Calculated properties

Crystal & Space group & Functional & Result \\
\hline
Sc₂S₃ & Pnma, orthorhombic & r²SCAN & average volume per atom 18.4 Å³/atom \\
HgP2N4 & I-4 & r²SCAN+rVV10 & ρ_calc 6.40 g/cc; E_compound − E_competing phases 79 meV/atom; cohesive energy E_c 4.14 eV per atom \\